ZnCoGeO4 (Pnma, #62) was studied in PBE+U, where its lattice parameter along the a axis equals 10.46 angstrom, its b lattice parameter equals 6.140 angstrom and its cell length c equals 5.015 angstrom.
Within GGA-PBE, NiPdPtFe (Pmmm, #47) (biaxial ε_∥ = -2.4%, (010) plane) is found to have a lattice parameter along the a axis of 3.588 angstrom, a b lattice parameter of 3.951 angstrom, a cell length c of 3.775 angstrom, a density ρ of 12.91 g/cc, an average nearest-neighbour interatomic distance of 2.604 angstrom and a min. Pd–1NN distance of 2.604 angstrom.